First-principles data

Formula; Space group; Case; Functional; Remark; Result; measured
Hf2ZrSnO8; P-42m; -; AM05; -; median optical transition energy 8.375 eV; -
FePdP; P4/nmm; -; r2SCAN+SOC; -; computed band gap Eg 0.00 eV; -
VSi2; Fm-3m; -; r2SCAN meta-GGA; -; "density of states within about 0.2 eV of the Fermi energy 0.774 states/eV per atom; mean magnitude of the group velocity on the Fermi surface 4.880 10⁵ m/s; DOS spin polarization near EF 48.51 %; largest on-site spin moment 2.035 Bohr magnetons; relative energy vs. the P6422 polymorph 680.9 meV/atom"; -
In3GaSe4; R3m; (0001) biaxial strain, ε = +2%; r2SCAN+D3(BJ); -; computed lowest direct bandgap 0.388 eV; -
Mo2GaC; R-3m; -; PBEsol+DMFT; -; computed band gap Eg 0.00 eV; Mo2GaC (MAX phase): band gap = 0 eV (a metal, no gap)
GaNbF8; Amm2; constrained to the InNbF8 lattice; GW (G₀W₀@PBEsol); -; computed band gap Eg 7.42 eV; -
AuTaBr6; R-3; pressure: 8 GPa; GLLB-SC; -; computed lowest direct bandgap 1.493 eV; -
CaBi2O4; Fd-3m; -; HSE06 hybrid DFT; -; computed band gap Eg 2.72 eV; -
Sn3Pb3S2Te4; Pm; -; r2SCAN meta-GGA; doubtful: it includes the strain energy of another functional's geometry; E_f -0.40 eV/atom; -
WReSe4; -; free-standing 2D crystal; DFT-LDA; -; computed band gap Eg 0.00 eV; -
CsBiSSe; R3m; (0001) biaxial strain, ε = +1.6%; DFT-LDA; -; computed band gap Eg 0.95 eV; -
NbSnPt2S8; C2/m; -; OFR2; -; computed band gap Eg 0.00 eV; -
Ti2RuNi2Pt5; P4/mmm; -; PET-OMat-S (machine-learned potential); -; E_f -0.41 eV/atom; -
GeZr3O8; P-4m2; -; HSE06 hybrid DFT; -; computed lowest direct bandgap 2.495 eV; -
TiSiSe; P4/nmm; -; PET-OMAD-S (machine-learned potential); -; minimum optical phonon frequency ω_min at the Γ point (imaginary modes negative) 131.2 1/cm; -
ZnSnO3; Amm2; -; r2SCAN meta-GGA; -; average electron effective mass 0.27 m₀; -
VNi5; Cmmm; -1.5% uniaxial strain parallel to [001]; r2SCAN meta-GGA; -; "length of lattice vector a 3.522 Å; lattice parameter b 10.47 Å; c 3.480 Å; mass per unit volume 8.913 g cm⁻³; mean NN distance 2.451 Å; shortest Ni–neighbor distance in the first coordination shell 2.440 Å"; -
Rb2GeBr4; I4/mmm; -; r2SCAN meta-GGA; -; θD from the mean sound velocity 149.8 K; -
Zn4HfGeO8; C2/m; -; HSE06 hybrid DFT; doubtful: two programs disagree under PBEsol; average distance from the Hf site to its 6 nearest neighbors 2.070 Å; -
CaPdNi; Imma; -; HISS; -; density of states within about 0.2 eV of the Fermi energy 0.278 states/eV per atom; -
Co6Pd2Sn3Sb; Pmm2; -; DFT (PBEsol); -; V/N 15.7 Å3/atom; -
Nb5Zn; P4/mmm; -; WC; -; E_f 0.06 eV/atom; -
PtGe2; Pnnm; -; rev-vdW-DF2; -; K0 106 GPa; -
Hf2CN4; P-3m1; +2% biaxial strain in the (0001) plane; DFT (PBEsol); -; "energy relative to the unstrained structure 9.061 meV/atom; mean in-plane stress σ∥ (positive = tensile) 5.994 GPa"; -
C10H10O4S2; P-1; -; HSE06+D3; doubtful; average electron effective mass 1.63 m₀; -
KTe; Pbam; -; B3LYP; -; computed lowest direct bandgap 2.003 eV; -
CrTi2HfC2N2; Cm; ordered, space group Cm, 54% unlike pairs; r2SCAN meta-GGA; -; net magnetization 0.29 Bohr magnetons per atom; -
C7H3F2As; P21/m; -; HSE12s; -; average electron effective mass 2.89 m₀; -
MgHfZrAg; P4mm; -; optB88-vdW; doubtful: it includes the strain energy of another functional's geometry; E_f -0.12 eV/atom; -
Ca2AlGaN2; P4mm; -; SevenNet-0 (machine-learned potential); -; minimum optical phonon frequency ω_min at the Γ point (imaginary modes negative) 85.16 1/cm; -
LiTaIrAl; F-43m; -; DFT (PBEsol); -; ε(0) 33.3; -
In2Ga3As2Bi3; Imm2; (001) biaxial strain, ε = +1.5%; SevenNet-0 (machine-learned potential); -; V/N 32.1 Å3/atom; -